Ni-site Ru in amorphous Ni60Nb40, average over sites | RPBE on r2SCAN geometries (remark: not checked against measurements; a learned potential made the glass; only 2 sites gave a value; sites were chosen for an easy hop of the host's atom) | E_bind to an adjacent Ni vacancy (> 0 for attraction): 0.10 eV | migration energy for exchange with a neighbouring Ni vacancy: 0.23 eV